First-principles data

transition-state theory on r2SCAN+rVV10 with PBEsol's prefactor run on single Rh adatom on Cu_1ML/Rh(111) (pseudomorphic) (remark: not checked against measurements; the slab's magnetism may be an artefact; the added element's arrangement is assumed; the prefactor is assumed, and may be tenfold off) finished: per-path rate constant for adatom exchange with a surface atom at 25 °C = 3.1e+09 s⁻¹, per-path rate constant for adatom exchange with a surface atom at 100 °C = 1.2e+10 s⁻¹, per-path rate constant for adatom exchange with a surface atom at 250 °C = 6e+10 s⁻¹, per-path rate constant for adatom exchange with a surface atom at 400 °C = 1.4e+11 s⁻¹
transition-state theory on RPBE with r2SCAN+rVV10's prefactor run on isolated Mo adatom on Mo(110) with 0.25 ML of Pt substituted into the surface layer (remark: not checked against measurements; the added element's arrangement is assumed; the prefactor is assumed, and may be tenfold off) finished: per-path rate constant for adatom exchange with a surface atom at 25 °C = 0.00038 s⁻¹, per-path rate constant for adatom exchange with a surface atom at 100 °C = 0.58 s⁻¹, per-path rate constant for adatom exchange with a surface atom at 250 °C = 2400 s⁻¹, per-path rate constant for adatom exchange with a surface atom at 400 °C = 250000 s⁻¹
transition-state theory on r2SCAN+rVV10 run on W/Cu(100) (single adatom, 1.5% biaxial compression) (remark: not checked against measurements; functionals disagree on its spin; the prefactor is assumed, and may be tenfold off) finished: per-path rate constant for adatom exchange with a surface atom at 25 °C = 0.0063 s⁻¹, per-path rate constant for adatom exchange with a surface atom at 100 °C = 5.4 s⁻¹, per-path rate constant for adatom exchange with a surface atom at 250 °C = 12000 s⁻¹, per-path rate constant for adatom exchange with a surface atom at 400 °C = 840000 s⁻¹
transition-state theory on PBEsol with r2SCAN+rVV10's prefactor run on single Mo adatom on Ta(110) with Pd in a quarter of its top layer (remark: not checked against measurements; the added element's arrangement is assumed; the prefactor is assumed, and may be tenfold off) finished: per-path rate constant for adatom exchange with a surface atom at 25 °C = 5.5e-06 s⁻¹, per-path rate constant for adatom exchange with a surface atom at 100 °C = 0.023 s⁻¹, per-path rate constant for adatom exchange with a surface atom at 250 °C = 310 s⁻¹, per-path rate constant for adatom exchange with a surface atom at 400 °C = 61000 s⁻¹
transition-state theory on RPBE with r2SCAN+rVV10's prefactor run on a single Co adatom on one layer of pseudomorphic Au on Ru(0001) (remark: not checked against measurements; the added element's arrangement is assumed; the prefactor is assumed, and may be tenfold off) finished: per-path rate constant for adatom exchange with a surface atom at 25 °C = 36000 s⁻¹, per-path rate constant for adatom exchange with a surface atom at 100 °C = 1.3e+06 s⁻¹, per-path rate constant for adatom exchange with a surface atom at 250 °C = 8.3e+07 s⁻¹, per-path rate constant for adatom exchange with a surface atom at 400 °C = 8.1e+08 s⁻¹
transition-state theory on RPBE with r2SCAN+rVV10's prefactor run on a single Mo adatom on W(110) with Si in a quarter of its top layer (remark: not checked against measurements; the added element's arrangement is assumed; the prefactor is assumed, and may be tenfold off) finished: per-path rate constant for adatom exchange with a surface atom at 25 °C = 1800 s⁻¹, per-path rate constant for adatom exchange with a surface atom at 100 °C = 140000 s⁻¹, per-path rate constant for adatom exchange with a surface atom at 250 °C = 2e+07 s⁻¹, per-path rate constant for adatom exchange with a surface atom at 400 °C = 3.2e+08 s⁻¹
transition-state theory on RPBE with r2SCAN+rVV10's prefactor run on single Ru atom adsorbed on a pseudomorphic Cu bilayer on Ir(111) (remark: not checked against measurements; the adatom is metastable, as it's lower once it enters or rearranges the surface; it's partly embedded in the top layer; the added element's arrangement is assumed; the prefactor is assumed, and may be tenfold off) finished: per-path rate constant for adatom exchange with a surface atom at 25 °C = 2.7e+08 s⁻¹, per-path rate constant for adatom exchange with a surface atom at 100 °C = 1.9e+09 s⁻¹, per-path rate constant for adatom exchange with a surface atom at 250 °C = 1.8e+10 s⁻¹, per-path rate constant for adatom exchange with a surface atom at 400 °C = 6.3e+10 s⁻¹
transition-state theory on PBEsol with r2SCAN+rVV10's prefactor run on a single Mo adatom on Au(100) (remark: the same calculation in r2SCAN+rVV10 missed its lab check on barriers; the adatom is metastable, as it's lower once it enters or rearranges the surface; functionals disagree on its spin; the prefactor is assumed, and may be tenfold off) finished: per-path rate constant for adatom exchange with a surface atom at 25 °C = 2.5e+10 s⁻¹, per-path rate constant for adatom exchange with a surface atom at 100 °C = 6.7e+10 s⁻¹
transition-state theory on r2SCAN+rVV10 run on lone W ad-atom on Pt(111) (remark: this method missed its lab check on barriers; the program warned about an electronic state; the prefactor is assumed, and may be tenfold off) finished: per-path rate constant for adatom exchange with a surface atom at 25 °C = 0.00021 s⁻¹, per-path rate constant for adatom exchange with a surface atom at 100 °C = 0.40 s⁻¹, per-path rate constant for adatom exchange with a surface atom at 250 °C = 2200 s⁻¹, per-path rate constant for adatom exchange with a surface atom at 400 °C = 260000 s⁻¹
transition-state theory on PBEsol with r2SCAN+rVV10's prefactor run on lone Au ad-atom on Al(111) (remark: the same calculation in r2SCAN+rVV10 missed its lab check on barriers; the prefactor is assumed, and may be tenfold off) finished: per-path rate constant for adatom exchange with a surface atom at 25 °C = 740 s⁻¹, per-path rate constant for adatom exchange with a surface atom at 100 °C = 54000 s⁻¹, per-path rate constant for adatom exchange with a surface atom at 250 °C = 7.3e+06 s⁻¹, per-path rate constant for adatom exchange with a surface atom at 400 °C = 1.1e+08 s⁻¹
transition-state theory on r2SCAN+rVV10 with RPBE's prefactor run on single Co adatom on fcc Co(100) (remark: this method missed its lab check on barriers; the prefactor is assumed, and may be tenfold off) finished: per-path rate constant for adatom exchange with a surface atom at 25 °C = 2.4e-17 s⁻¹, per-path rate constant for adatom exchange with a surface atom at 100 °C = 1.7e-11 s⁻¹, per-path rate constant for adatom exchange with a surface atom at 250 °C = 8.3e-05 s⁻¹, per-path rate constant for adatom exchange with a surface atom at 400 °C = 0.42 s⁻¹